According to r2SCAN+rVV10, a substrate-free HfO2 film 8 cation layers thick, cut parallel to the (100) plane of the tetragonal P42/nmc crystal (both surfaces with 3 × (2 F in place of one O) per 37 Å² cell each, indexed to a 3.6 Å × 3.6 Å × 5.2 Å cell) (remark: not checked against measurements; it may have no barrier to the lower form; only metastable) has an effective coordination number in cation layer 1, counted from the surface with the higher vacuum level of 5.8, an effective coordination number in cation layer 2, counted from the surface with the higher vacuum level of 6.7, an effective coordination number in cation layer 3, counted from the surface with the higher vacuum level of 6.6, an effective coordination number in cation layer 4, counted from the surface with the higher vacuum level of 6.7, an effective coordination number in cation layer 5, counted from the surface with the higher vacuum level of 6.8 and an effective coordination number in cation layer 6, counted from the surface with the higher vacuum level of 7.1.
According to scalar-relativistic MP2, an isolated pair of neutral Zr atoms (lowest electronic state found, classical scattering by the repulsive part of the potential, by centre-of-mass energy) (remark: not checked against measurements; far from CCSD(T), as second order isn't enough) has a transport cross-section σtr at E = 100 eV of 4.73 Å², a transport cross-section σtr at E = 300 eV of 3.07 Å² and a transport cross-section σtr at E = 1000 eV of 1.68 Å².
At the DFT-HSE06 level, platinum at an interstitial site (Pt_i) in β-silicon nitride (charge +1, spin 1/2, about Ci symmetry, nucleus: N with 3 Si at 1.77 Å and 1 Pt at 2.40 Å, 2.4 Å from the atom with the most spin, mean of 4 alike) shows a spin-up minus spin-down p occupation in the atom's PAW sphere of 0.049 electrons.
At the optB88-vdW//rev-vdW-DF2 level, the reaction Mo((CH3)3CN)2(N(CH3)2)2(g) + 2 BH3(g) → Mo(s) + 2 BH2N(CH3)2(g) + 3 C2H4(g) + 2 HCN(g) + 3 H2(g) (remark: this method missed its lab check, putting depositions too far uphill) shows an E_elec(products) − E_elec(reactants) of 3.42 eV, a free energy of reaction, ΔGr, at 200 °C and a partial pressure of 1 bar for each gas of -2.13 eV, a free energy of reaction, ΔGr, at 300 °C and a partial pressure of 1 bar for each gas of -3.13 eV and a free energy of reaction, ΔGr, at 400 °C and a partial pressure of 1 bar for each gas of -4.13 eV.
At the DFT-r2SCAN level, tungsten [Im-3m, No. 229] (under (112)[11-1] shear, all other stress components relaxed) shows a shear modulus G at small strain of 173 GPa.
According to transition-state theory on r2SCAN+rVV10, the etch step (*Ge)3GeCl + H2O(g) → (*Ge)3Ge(OH) + HCl(g) (H2O replacing Cl) on slab of Ge(111) whose top-layer atoms are each capped with one Cl (A_cell = 1.25 nm²) (remark: this method missed its lab check on barriers) has a decadic logarithm of the barrier-crossing frequency per vacant site in s⁻¹ from the gas at 1 Torr and 25 °C of -9.4, a decadic logarithm of the barrier-crossing frequency per vacant site in s⁻¹ from the gas at 1 Torr and 250 °C of -4.8, a decadic logarithm of the barrier-crossing frequency per vacant site in s⁻¹ from the gas at 1 Torr and 600 °C of -2.2 and a log base 10 of the per-second reaction rate constant of the adsorbed species at 25 °C of -3.4.
At the ωB97X-D3(BJ) level, gaseous ReOCl3 (name: trichlorooxorhenium) shows a zero-point vibrational energy (ZPVE) of 0.190 eV, a lowest harmonic wavenumber ν̃_min of 73 cm-1 and a maximum harmonic wavenumber ν̃_max of 1078 cm-1.
At the HSE06 on r2SCAN+rVV10 geometries level, zincblende Al0.67Sc0.33N with 2.08% Y cation substitution (stress-free, Al31Sc16YN48 SQS supercell, one configuration) (remark: this method missed its lab check) shows a calculated bandgap (counting any defect levels) of 3.9 eV.
At the DFT-r2SCAN level, ferroelectric orthorhombic (Pca2_1) HfO2 with 1.56% uncompensated oxygen vacancies (per O site) (lattice-matched to the (001) plane of the polar phase at -2% biaxial strain, in its own lowest-energy orientation, Hf32O63 supercell) (remark: not checked against measurements) shows a relative energy (polar Pca2_1 film = 0) of -21.9 meV per formula unit.
According to CCSD(T)//ωB97X-D3(BJ), the gas-phase dissociation GeH3(iPr) → GeH3 + iPr (remark: not checked against measurements) has a dissociation energy at 0 K of 3.08 eV.
According to HSE06 on r2SCAN geometries, an O atom (bonded to 2 In and 2 Zn at 1.92 to 2.19 Å) in a-InGaZnO (In:Ga:Zn = 3:1:2) (pristine structure from quench run 5) (remark: such values missed their lab check; a learned potential made the glass) has a ¹⁷O quadrupole coupling C_Q (eQV_zz/h) of -2.88 MHz.
At the ωB97X-D3(BJ) level, the gas-phase oxidative addition WCp2 + HCl → WHCp2Cl shows a molar activation entropy from infinitely separated reactants along the singlet reaction path at 1 bar and 298 K of -161.0 J/(mol K) and a zero-point energy correction to the activation enthalpy from separated reactants (singlet pathway) of 8.6 kJ mol⁻¹.
At the LDA on r2SCAN+rVV10 geometries level, a substrate-free Hf0.5Zr0.5O2 film 8 cation layers thick, cut parallel to the (112) plane of the tetragonal P42/nmc crystal (indexed on a 3.6 × 3.6 × 5.2 Å cell, Hf and Zr in alternate planes, in-plane lattice relaxed, with areas as cut, bare) (remark: not checked against measurements) shows a parent-crystal ΔE vs. bulk monoclinic (P21/c) of 84.7 meV per cation.
At the scalar-relativistic r2SCAN level, an isolated system of one neutral iron atom and one neutral indium atom (minimum-energy electronic state among those found) shows a highest occupied orbital eigenvalue εH at 2.2 Å of -4.18 eV and a highest occupied orbital eigenvalue εH at 2.4 Å of -4.29 eV.
At the PBE0-D3(BJ) level, the gas-phase reaction Zr(NHtBu)(OMe)3 → Zr(NH2)(OMe)3 + Me2C=CH2 (remark: not checked against measurements) shows a ΔH^‡(298 K), single step of 279.8 kJ mol⁻¹ and a one-step activation entropy at 298 K and 1 bar of 4 J/(mol K).
At the rev-vdW-DF2 level, the reaction CH3C(C)C(CC)CHCHCC* → CCCHCHCCC* + CH3CC* on Ru(0001) shows a stretched C–C distance of the dissociating bond in the transition state of 2.23 Å, a magnitude of the imaginary frequency at the transition state in the rigid-slab approximation of 445 cm-1, a net Bader charge on the adsorbate in the activated complex of -1.92 e and a zero-point energy correction to the forward activation energy of -0.07 eV.
At the DFT-HSE06 level, interstitial Ru in h-BN [P63/mmc] (remark: a lower state may be missing; this method missed its lab check) shows a q_max (stable charge states) of 2 e and a lowest charge state that is stable of -2 e.
At the LAK ΔSCF on r2SCAN geometries level, an O atom (neighbours Zn at 1.90 Å (which has 4 O), In at 2.07 Å (4 O), In at 2.08 Å (5 O); 2.93 Å from the defect) at interstitial H (charge -1; as H on metal; nearest metals In at 1.8 Å, Ga at 3.0 Å, Ga at 3.0 Å, In at 3.0 Å and Zn at 3.1 Å) in reduced-density amorphous InGaZnO4 (ρ = 4.75 g cm⁻³) (remark: not checked against measurements; a learned potential made the glass; usually not the lowest form at this charge; without the cell's charged background, about 0.2 eV higher per unit of positive charge) shows a ΔBE(O 1s) relative to the O mean in the defect-free film of -0.62 eV.
According to r2SCAN ΔSCF on HSE06 geometries, an O atom (bonded to 3 Ga at 1.86 to 1.93 Å; 4.7 Å into the amorphous InGaZnO4 from the interface) in a stack of bilayer of a-HfO2 on top of a-InGaZnO4 (remark: atoms' shifts narrowly missed their lab check; one small model of the interface) has a core-level shift (CLS) of O 1s from its mean binding energy at interior sites of the amorphous InGaZnO4 of 1.09 eV.
At the HSE06 ΔSCF on r2SCAN+rVV10 geometries level, a C atom (bonded to 2 H, O and C) of intact adsorbed EtOH on amorphous Al2O3 with 7.2 F atoms/nm² (surface coverage 0.90 nm⁻²) (remark: not checked against measurements; one small patch, and a learned potential made the glass; the surface is metastable, as it has a lower form) shows a core-level C 1s binding-energy shift (relative to C bonded to 2 H, O and C in gaseous EtOH) of 1.25 eV.
At the vdW-DF2 level, ZrCp(NMe2)3 adsorbed on bare Co(0001) (non-dissociative adsorption, θ = 0.68 nm⁻²) shows a closest bonding distance of adsorbate N to surface Co of 2.32 Å.
According to PBE0-D3(BJ)/SMD//B3LYP-D4 with no outer waters, the formation of [MoO2(HPO4)(H2PO4)(OH)(H2O)]²⁻ from [MoO2(PO4)(OH)(H2O)]²⁻ and H3PO4 in aqueous solution (ligand, in any protonation state: phosphate) (remark: not checked against measurements, and ωB97M-V/SMD's mean absolute error on binding constants is 8.1 log units) has a log10(Keq) at T = 25 °C of 6.9.
At the CCSD(T)//ωB97X-D3(BJ) level, the gas-phase dissociative ionization e⁻ + c-Si5H10 → H9Si5⁺ (SMILES [SiH]1[SiH2][SiH2][SiH2][SiH2]1) + H + 2 e⁻ (parent molecule: cyclopentasilane) (remark: not checked against measurements) shows a thermochemical onset at 0 K of 10.41 eV.
According to DD-RSH-CAM, fluorine at an interstitial site (F_i) in tungstenite (tungsten disulfide) [P63/mmc, No. 194] (remark: a lower state may be missing; a further charge may be stable; this method missed its lab check) has a q_max (stable charge states) of 1 e and a lowest charge state that is stable of -1 e.
At the DFT-r2SCAN level, an In atom (with a share of the trapped electrons; neighbours O at 2.05, 2.14, 2.18 and 2.20 Å; nearest metal In at 2.78 Å; 4.86 Å from the defect) at interstitial H (charge -1; as a hydroxyl; nearest metals Ga at 2.4 Å, In at 2.5 Å, Ga at 2.6 Å, In at 2.6 Å and In at 2.7 Å) in amorphous InGaO_x (In/Ga = 2/1) (remark: such values missed their lab check, which had only other elements; a learned potential made the glass; metals trap two of the electrons, and in HSE06 such forms are almost never as stable as charge +1) shows a ¹¹⁵In quadrupolar coupling constant C_Q of -133 MHz and a quadrupole asymmetry parameter η of 0.88.
At the ωB97X-D3(BJ) level, gaseous Se(CF3)Cl⁻ (doublet, anion of: chloro(trifluoromethyl)selenium) shows a zero-point vibrational energy (ZPVE) of 0.395 eV, a lowest harmonic wavenumber ν̃_min of 44 cm-1 and a maximum harmonic wavenumber ν̃_max of 1128 cm-1.
At the DD-PBE0 level, V_O in a-In-Ga-O (In:Ga = 3:1) (structure 8, 180 atoms per cell) (remark: a learned potential made the glass; not checked against measurements; the highest saddle's energy is only estimated; corrected for the glass's own relaxation) shows an Em (long-range, from the deepest site), q = +2 of 1.67 eV.
According to DFT-r2SCAN, wurtzite Al0.75Sc0.25N co-doped with Zn on 2.08% of cation sites and O on 2.08% of anion sites (σ = 0, Al35Sc12ZnN47O SQS (one configuration), homogeneous P reversal, wurtzite → h-BN-like → inverted wurtzite) (remark: not checked against measurements) has a transition-state energy for polarization switching, relative to the initial polar state of 137.6 meV per formula unit and an energy of the switched state referenced to the as-built state, dopants staying on the same sites of 10.9 meV per formula unit.
According to CCSD(T)//ωB97X-D3(BJ), the CoCl(PH3) + Cl channel of gas-phase CoCl2(PH3) dissociation (remark: not checked against measurements) has a dissociation energy at 0 K of 3.44 eV.
At the DD-RSH-CAM level, Zr on As's site in monoclinic As2Se3 [P21/c] (on the 4e site with 3 Se neighbours at a mean 2.42 Å) (remark: this charge state isn't settled) shows a nearest-neighbour distance dNN of Zr (neighbour: Se), charge +1 of 2.57 Å, a Zr displacement from the ideal lattice site, charge state +1 of 0.73 Å, a nearest-neighbour distance dNN of Zr (neighbour: Se), charge 0 of 2.61 Å, a Zr displacement from the ideal lattice site, charge state 0 of 0.78 Å, a nearest-neighbour distance dNN of Zr (neighbour: Se), charge -1 of 2.62 Å and a Zr displacement from the ideal lattice site, charge state -1 of 0.74 Å.
According to DFT-r2SCAN, nitrogen substituting for oxygen (NO) in ferroelectric lithium tantalate has a Q_Bader(N), q = +5 of 0.52 e, a Q_Bader(N), q = +4 of 0.12 e, a Q_Bader(N), q = +2 of -0.57 e and a Q_Bader(N), q = -1 of -1.60 e.
According to ωB97M-V//r2SCAN+rVV10, HBr adsorbate on Si(111) with a complete Si–H termination layer (non-dissociative adsorption, θ = 0.87 nm⁻²) (remark: not checked against measurements) has an E_slab+ads − E_slab − E_ads,free of -0.13 eV.